ordered Hf<sub>0.75</sub>Ti<sub>0.25</sub>P (P2/c, #13) by BEEF-vdW (remark: doubtful: it includes the strain energy of another functional's geometry) -> energy relative to the P-6m2 structure 75.90 meV/atom